DFT results

| Crystal | Case | Functional | Remark | Mean length of the stretching bonds [Å] |
|---|---|---|---|---|
| α-cristobalite SiO<sub>2</sub>(101) with a single-silanol density of 4.9 nm⁻² | band of the Si-O stretch of O bonded to Mo and Si (mixed with the Mo-O stretch of O bonded to Mo and Si; one mode per cell) at the reacting site after the step O-MoOCl3* + NH3 → O-MoOCl2(NH2)* + HCl (earlier: MoOCl4 binds at O-H and loses Cl as HCl), 1.6 nm² cell | PBEsol | the product may have lower forms | 1.631 |